[DFT-r2SCAN] intermetallic NbRh [P4/mmm]: √⟨v_F²⟩ = 6.72 10⁵ m/s, a-axis plasma frequency = 7.62 eV, plasma energy along the b direction = 7.62 eV, plasma energy along the c direction = 7.81 eV
[DFT-r2SCAN] MgCu2-type SrAl2: √⟨v_F²⟩ = 7.76 10⁵ m/s, a-axis plasma frequency = 5.39 eV, plasma energy along the b direction = 5.39 eV, plasma energy along the c direction = 5.39 eV
[DFT-r2SCAN] TaReIr2 [Pmm2]: √⟨v_F²⟩ = 5.66 10⁵ m/s, a-axis plasma frequency = 6.09 eV, plasma energy along the b direction = 4.32 eV, plasma energy along the c direction = 6.01 eV
[DFT-r2SCAN] intermetallic Ta4MnAl7 [R-3m]: √⟨v_F²⟩ = 3.62 10⁵ m/s, a-axis plasma frequency = 2.83 eV, plasma energy along the b direction = 2.83 eV, plasma energy along the c direction = 2.03 eV
[DFT-r2SCAN] LuCo [Pm-3m]: √⟨v_F²⟩ = 5.46 10⁵ m/s, a-axis plasma frequency = 3.66 eV, plasma energy along the b direction = 3.66 eV, plasma energy along the c direction = 3.66 eV
[DFT-r2SCAN] TaRu3 [Pm-3m]: √⟨v_F²⟩ = 5.96 10⁵ m/s, a-axis plasma frequency = 7.90 eV, plasma energy along the b direction = 7.90 eV, plasma energy along the c direction = 7.90 eV
[DFT-r2SCAN] SrCu2Si (strontium copper silicide) [P63/mmc]: √⟨v_F²⟩ = 7.51 10⁵ m/s, a-axis plasma frequency = 5.68 eV, plasma energy along the b direction = 5.68 eV, plasma energy along the c direction = 3.23 eV
[DFT-r2SCAN] B2 CoGa [Pm-3m]: √⟨v_F²⟩ = 5.49 10⁵ m/s, a-axis plasma frequency = 4.61 eV, plasma energy along the b direction = 4.61 eV, plasma energy along the c direction = 4.61 eV
[DFT-r2SCAN] HfNi4Pt [F-43m]: √⟨v_F²⟩ = 2.75 10⁵ m/s, a-axis plasma frequency = 3.11 eV, plasma energy along the b direction = 3.11 eV, plasma energy along the c direction = 3.11 eV